Simulation summary

According to HSE06, a pair made of substitutional Zr on the La site and interstitial O in hexagonal La2O3 (P-3m1, #164) (most stable configuration of each charge state) (remark: not checked against measurements) has a relaxation volume for q = -1, EF at the VBM of 7.9 Å3, a ΔV_rel (q = -1, EF = EC) of 7.1 Å3, a sensitivity of the defect formation energy to biaxial tensile strain in the (001) plane, charge state -1, electron chemical potential at the VBM of 61 meV/% and a slope of defect formation energy vs. tensile strain, uniaxial stress along [100], charge -1, Fermi level at the valence band edge of 10 meV/%.
According to RPBE//rev-vdW-DF2, cleavage of CH3NH* into CH3N* + H* on a D0₂₃ ZrAl3(110) slab terminated by Al has an activation energy from the adsorbed reactant of 1.55 eV.
According to rev-vdW-DF2, the band of the antisymmetric C-H stretch of CH3 bonded to C (2 modes per cell) at the reacting site after the step N-H* + Si(nPr)(OMe)3 → N-Si(nPr)(OMe)2* + MeOH on NH2/NH-terminated β-Si3N4(0001) (6.0 NH2 nm⁻², 6.0 NH nm⁻²) (A_cell = 1.5 nm²) (remark: not checked against measurements; the product may have lower forms) has an IR intensity per cell with the field normal to the surface of 35 km/mol.
According to optB88-vdW on rev-vdW-DF2 geometries, an ordered monolayer of the thiol C11H24S (R-SH → RS* + H*, R = undecyl, H* on a surface anion) on adsorbate-free rutile-type TiO2(110) (remark: not checked against measurements; sensitive to the slab's thickness; a small difference, which magnifies errors; at one density or more, not every molecule is bonded to the surface; at one density or more, protons moved, so the layer isn't quite the equation's product) has a ΔE per added molecule (3.49 → 5.23 molecules/nm², ΔE < 0 favorable) of -1.6 eV.
According to HSE06 (relaxed in HSE06), oxygen interstitial in a-In2O3 (at the position where it settles into a peroxide moiety at charge 0, one O threefold coordinated by In at 2.17, 2.46 and 2.46 Å, the other twofold at 2.12 and 2.22 Å) (remark: a learned potential made the glass; not checked against measurements, and a related check on crystals missed; one site in one model; may include the glass's own relaxation; includes a lasting rearrangement of the glass) has a (0/-) level's depth below the conduction band minimum of 0.46 eV, a (0/2-) level relative to the valence band maximum of 1.34 eV and a (0/-) level relative to the valence band maximum of 1.61 eV.
At the HSE06 ΔSCF on HSE06+D3(BJ) geometries level, an O atom (bonded to 4 Hf at 2.07 to 2.34 Å; 2.4 Å from the defect's centre; 6.1 Å into the amorphous HfO2 from the other interface) at an O vacancy (charge 0; 6.2 Å into the amorphous HfO2 from the interface) in a stack of amorphous HfO2 on monolayer WS2 (remark: atoms' shifts narrowly missed their lab check; one small model of the interface) shows an O 1s core-level shift relative to the same atom in the defect-free structure of -0.03 eV.
According to r2SCAN+rVV10, the band of the O-H stretch of weakly hydrogen-bonded OH bonded to Hf and Si (one mode per cell) at the reacting site after the step O-H* + O-Hf(OH)3* → (O)2Hf(OH)2* + H2O (earlier: HfCl4 binds at O-H and loses Cl as HCl, then H2O replaces the grafted group's Cl with OH, releasing HCl (three times)) on a-SiO2 surface at a coverage of 4.1 OH/nm² (A_cell = 1.5 nm²) (remark: not checked against measurements; one small patch, and a learned potential made the glass; the product may have lower forms) has an IR intensity per cell with the field normal to the surface of 6.2 km/mol.
At the RPBE//rev-vdW-DF2 level, the surface reaction MoOCl3_ads → MoCl3_ads + O_ads on Mo(110) with 8.0 × 10¹⁴ cm⁻² of preadsorbed Cl (lateral cell area: 1.12 nm²) (remark: the layer rearranges into a higher form than its reference, and a lower one may exist) shows an apparent activation barrier, referenced to the gas-phase reactant of 2.57 eV and a coverage-induced shift of the transition-state energy from its clean-surface value, both relative to the gas phase of 5.29 eV.
At the binary-encounter-Bethe (BEB) theory on G0W0 levels//ωB97X-D3(BJ) level, gaseous CH2FCH=CH2 (name: 3-fluoropropene) (remark: not checked against measurements) shows a Maxwellian-averaged ionization rate coefficient at an electron temperature of 2 eV of 1.3e-16 m³/s, a Maxwellian-averaged ionization rate coefficient at an electron temperature of 3 eV of 1.2e-15 m³/s, a Maxwellian-averaged ionization rate coefficient at an electron temperature of 5 eV of 8.7e-15 m³/s and a Maxwellian-averaged ionization rate coefficient at an electron temperature of 10 eV of 5.1e-14 m³/s.
According to RPBE on rescaled r2SCAN geometries, Cl_i migration in IrO2 (P42/mnm, #136) (host O pushed off its site and replaced by Cl in the relaxed initial state) (remark: not checked against measurements; an unconverged hop may be higher; a lower path may have been missed; reaching this path from the most stable site may cost more) has a [001] migration barrier ΔE_mig without zero-point vibrational energy (ZPVE) of 0.72 eV and a migration energy Em along [001] including r2SCAN ZPE of 0.69 eV.
According to r2SCAN+rVV10 on rescaled rev-vdW-DF2 geometries, carbon in-diffusion at W(100) (carbon at 1.2 atoms per nm², moving from its lowest energy minimum at depths up to 2.15 Å to its lowest at depths of 2.15 to 4.3 Å) (remark: not checked against measurements; not the effective barrier, as the route passes a lower minimum that would trap the atom) has an energy of the saddle point relative to the starting site, without zero-point energy of 2.88 eV.
At the HSE06 level, W on In's site next to a vacancy of Ga in InGaZnO4 (P2/m) (Ga and Zn ordered in rows, charge -1, spin 1/2, on the In site with 6 O at a mean 2.19 Å, about C1 symmetry, nucleus: W with 6 O at 1.80 to 2.10 Å, part of the defect and with the most spin) (remark: sensitive to the k-mesh) shows a net spin within the atom's Voronoi cell of 0.776 electrons, a s contribution to the site's PAW-sphere spin magnetisation of 0.062 electrons, a p-projected spin magnetization within the atom's PAW sphere of 0.002 electrons, an atomic d spin population ρd (PAW sphere) of 0.749 electrons and a f-orbital spin population in the atom's PAW sphere of 0.001 electrons.
According to r2SCAN, an O atom (bonded to 2 In, 1 Ga and 1 Zn; 2.88 Å from the defect) at an O vacancy holding one H (charge -1; as H on metal; the missing O was bonded to 2 In and 2 Zn; nearest metals Zn at 1.8 Å, Zn at 1.9 Å, In at 2.4 Å, In at 3.1 Å and Zn at 3.5 Å) in amorphous In-Ga-Zn oxide (In:Ga:Zn = 2:1:3) (remark: not checked against measurements; a learned potential made the glass; the structure isn't a minimum in HSE06; it may ionize in a larger cell; metals trap two of the electrons, and in HSE06 such forms are almost never as stable as charge +1; without the cell's charged background, about 0.2 eV higher per unit of positive charge; with the core hole its sign may differ) has an initial-state O 1s core-level shift (CLS) from the mean O binding energy in the defect-free film of -0.02 eV and a defect-induced initial-state shift in the O 1s binding energy of the same atom of 0.15 eV.
At the TASK level, interstitial H near the interface of SiO2 on the polar faces of GaN (4.8 Å into the GaN from interface 2, the N face, (000-1), of GaN against SiO2, bonded to 1 N at charge +1, bonded to 3 Ga at charge -1) (remark: one site in one model; one charge is only metastable; the same calculation in HSE06 missed its lab check) shows an E(+1/0) − EV, with EV of GaN of 3.41 eV.
At the PBE0-D3(BJ)//ωB97X-D3(BJ) level, dissociative electron capture by gaseous WF5(NiPr2) to form the WF5⁻ anion and neutral NiPr2 (remark: not checked against measurements) shows a thermochemical threshold at 0 K of 0.72 eV.
At the HISS level, a regular Si-Si bond with added H and F near the interface of nitrided SiO2 on Si(001) (1.2 Å into the Si from interface 1) (remark: one site in one model; not checked against measurements) shows a binding energy (positive if bound) relative to free H and F atoms, charge 0 before and after of 7.06 eV, a binding energy (positive if bound) relative to a free H atom and a free F atom (Fermi level at the VBM of Si) of 7.06 eV, a binding energy (positive if bound) relative to a free H atom and a free F atom (Fermi level at mid-gap of Si) of 7.06 eV and a binding energy (positive if bound) relative to a free H atom and a free F atom (Fermi level at the CBM of Si) of 7.06 eV.
At the harmonic transition-state theory on RPBE//rev-vdW-DF2 level, the dissociation of adsorbed SiH3Cl into adsorbed SiH2Cl and H on the Cl-covered, Si-terminated TaSi2(10-12) surface (9.2 Cl nm⁻²) (lateral cell area: 1.53 nm²) (remark: the surface itself rearranges; the layer rearranges into a lower form than its reference; the layer has a lower arrangement that the search missed; the barrier may be too high, as the path starts above the reactants' lowest state; counts from the reactant's rearranged layer; the top may be too high, as its layer is in a higher form than the reactant's; may include a further rebuilding of the surface; the layer is metastable; the reactant is unbound in this method, so this means little) shows a log10 of the forward rate constant in s⁻¹ at 200 °C of -15.1, a log10 of the forward rate constant in s⁻¹ at 300 °C of -10.5 and a log10 of the forward rate constant in s⁻¹ at 400 °C of -7.3.
According to r2SCAN, a Ga atom (bonded to 4 O; 3.89 Å from the defect) at interstitial H (charge +1; as a hydroxyl; nearest metals Ga at 2.3 Å, In at 2.6 Å, In at 2.6 Å, Ga at 2.7 Å and Ga at 2.7 Å) in amorphous indium-gallium oxide (1:2 In:Ga) (remark: not checked against measurements; a learned potential made the glass; without the cell's charged background, about 0.2 eV higher per unit of positive charge; with the core hole its sign may differ) has an initial-state Ga 1s core-level shift (CLS) from the mean Ga binding energy in the defect-free film of 0.20 eV and a defect-induced initial-state shift in the Ga 1s binding energy of the same atom of 0.01 eV.
According to optB88-vdW//rev-vdW-DF2, the elementary step WF6* → WF5* + F* on Si-terminated WSi2(112) (tetragonal phase) at an initial F* coverage of 14.5 nm⁻² (lateral cell area: 1.24 nm²) (remark: the same calculation in rev-vdW-DF2 missed its lab check on clean surfaces' barriers; the barrier may be too high, as the path starts above the reactants' lowest state; the surface itself rearranges; counts from the reactant's rearranged layer; the top may be too high, as its layer is in a higher form than the reactant's; may include a further rebuilding of the surface; no saddle, and the path may rise further) has an E_max of the proposed path vs. gas-phase reactant of 0.75 eV.
According to ωB97M-V//ωB97X-D3(BJ), the gas-phase ligand exchange Cu(P(CH3)3)Cp + AlCl3 → Cu(P(CH3)3)Cl + AlCpCl2 (remark: not checked against measurements) has an enthalpy of reaction at 298 K of 0.6 kJ/mol, a ΔrG(100 °C, 1 bar) of -2.2 kJ/mol, a ΔrG(200 °C, 1 bar) of -3.1 kJ/mol, a ΔrG(300 °C, 1 bar) of -3.9 kJ/mol and a ΔrG(400 °C, 1 bar) of -4.7 kJ/mol.
According to LAK on r2SCAN geometries, an O atom (bonded to 1 In and 2 Ga; 3.94 Å from the defect) at interstitial H (charge +1; as a hydroxyl; nearest metals Zn at 2.4 Å, Ga at 2.5 Å, Ga at 2.5 Å, In at 2.7 Å and In at 2.8 Å) in amorphous In-Ga-Zn oxide (In:Ga:Zn = 1:4:1) (remark: such values missed their lab check; a learned potential made the glass) has a ¹⁷O C_Q of 5.84 MHz.
At the transition-state theory on r2SCAN+rVV10 with PBEsol's prefactor level, the Fe monomer at an A step (square microfacet) on Pt(111) (remark: this method missed its lab check on barriers; the slab's magnetism may be an artefact) shows a rate constant k(25 °C) per path for descent of the step by hopping of 320 s⁻¹, a rate constant k(100 °C) per path for descent of the step by hopping of 32000 s⁻¹, a rate constant k(250 °C) per path for descent of the step by hopping of 6.3e+06 s⁻¹ and a rate constant k(400 °C) per path for descent of the step by hopping of 1.2e+08 s⁻¹.
At the HSE06 level, He_i migration in wurtzite BeO (P63mc, #186) (path: the lowest for long-range travel along one line, charge 0) (remark: not checked against measurements) shows an activation barrier for hopping of 1.82 eV, a volume of migration, defined as +∂Em/∂p of 2.2 Å3, a strain derivative of the migration barrier for biaxial strain in the (001) plane (tensile positive) of -160 meV/% and a dE_m/dε (uniaxial stress ∥ [100], tensile ε > 0) of -60 meV/%.
According to harmonic transition-state theory on optB88-vdW//rev-vdW-DF2, surface Al(CH3)2Cl splitting into Al(CH3)Cl and CH3, all adsorbed, on Al/Ni-terminated NiAl(110) precovered with 7.5 Cl per nm² (lateral cell area: 0.94 nm²) (remark: the same calculation in rev-vdW-DF2 missed its lab check on clean surfaces' barriers; only an estimate, as no saddle converged; may be too fast, as any rise to the separated fragments isn't counted) has a log10 of the probability of reaction per impinging gas molecule at 300 °C, provided the layer does not block it of -10.8.
At the optB88-vdW on rev-vdW-DF2 geometries level, an ordered monolayer of the silanetriol C18H40O3Si (O-H* + R-Si(OH)3 → O-Si(OH)2R* + H2O, R = octadecyl) on hydroxylated monoclinic-phase HfO2 (-111) bearing 2.3/nm² terminal OH and 2.3/nm² bridging OH (coverage 4.58 molecules nm⁻², 2 per surface cell) (remark: this kind of calculation missed its lab check; such changes were mostly too negative; the silanes aren't cross-linked) shows a coating-induced work function change Δφ from the vacuum level shift under flat-band conditions of -0.06 eV.
At the r2SCAN with semicore states level, an O atom (bonded to 2 In and 1 Ga at 1.86 to 2.08 Å) in amorphous In-Ga-Zn-O (In:Ga:Zn = 4:1:1) (quenched sample no. 6, free of defects) (remark: such values missed their lab check; a learned potential made the glass) shows a ¹⁷O C_Q of 5.57 MHz.
According to r2SCAN, an In atom (neighbours O at 2.06, 2.19, 2.22, 2.24 and 2.25 Å; H at 1.84 Å; nearest metal In at 3.02 Å; 1.84 Å from the defect) at an O vacancy holding two H (charge 0; as two H on metals; the missing O was bonded to 2 In and 2 Zn; nearest metals Zn at 1.9 Å, In at 2.4 Å, Zn at 2.6 Å, In at 2.8 Å and Zn at 3.0 Å) in amorphous indium-zinc oxide (1:2 In:Zn) (remark: such values missed their lab check, which had only other elements; a learned potential made the glass) has a ¹¹⁵In quadrupole coupling C_Q (eQV_zz/h) of 162 MHz and an EFG asymmetry parameter η of 0.34.
At the DD-r2SCAN level, N on O's site next to W on Hf's site in HfZrO4 (Pc) (an ordered alloy, in its lowest form at each charge) (remark: the supercell may bias an open shell's anisotropy; not checked against measurements) shows a sensitivity of the defect formation energy to biaxial tensile strain in the (001) plane, charge state -1, electron chemical potential at the VBM of 9 meV/% and a slope of defect formation energy vs. tensile strain, uniaxial stress along [100], charge -1, Fermi level at the valence band edge of 34 meV/%.
At the r2SCAN+rVV10 level, MoO2Cl2 on the Cu(100) surface with a c(2×2) layer of Cl adatoms at fourfold hollow sites, 0.5 ML (not dissociated, surface concentration 0.99E14 cm-2) shows a surface preparation energy (distortion to the adsorption geometry) of 0.00 eV, a ΔE_def of the adsorbate of 0.01 eV, an interaction energy between the distorted adsorbate and distorted surface of -0.44 eV, a nonlocal vdW term of the adsorption energy of -0.31 eV, a zero-point vibrational energy difference upon adsorption of 0.01 eV and a maximum harmonic frequency of the adsorbate of 1031 cm-1.
At the PBEsol + harmonic transition-state theory on rescaled r2SCAN geometries and vibrations level, B_i migration in VSi2 (P6222, #180) (B2H6/H2 atmosphere with 1 bar of each gas, along the fastest direction [001], extrapolated from the dilute regime assuming no compound forms) (remark: not checked against measurements; reaching this path from the most stable site may cost more; beyond the dilute limit, so only a formal value) shows a log10 P (permeability in atoms/m/s, T = 800 °C) of 11.4.
At the HSE06 ΔSCF on r2SCAN geometries level, a pair made of substitutional Ge on the Zr site and substitutional Ta on the Zr site in monoclinic ZrO2 (charge +1, atom: Ta with 7 O at 1.94 to 2.28 Å, part of the defect) (remark: such values missed their lab check, which had only other elements; the frozen core may make Ta's shifts 10 to 20% too large) shows a Ta 4f XPS chemical shift vs. Ta on the Zr site (q = +1) of -0.23 eV.
At the HSE06 level, a pair made of substitutional Fe on the Ga site and substitutional Sn on the Ga site in alpha-GaN (charge +1, spin 5/2, about Cs symmetry, nucleus: Ga with 4 N at 1.94 to 1.95 Å, 3.19 Å from the atom with the most spin, mean of 2 alike) (remark: the isotropic part lacks core polarization) shows a ⁶⁹Ga principal hyperfine coupling constant (smallest in magnitude) of 4.55 MHz, a middle principal value of A(⁶⁹Ga) by magnitude of 5.33 MHz and a ⁶⁹Ga principal hyperfine coupling constant (largest in magnitude) of 7.84 MHz.